Cd<sub>2</sub>SSe (R3m), neutral Cd monovacancy (site 2 of 8), 48-atom cell, from the pure elements by r2SCAN+D3(BJ)-ATM (remark: doubtful: it includes the strain energy of another functional's geometry) → E<sub>f</sub> 4.37 eV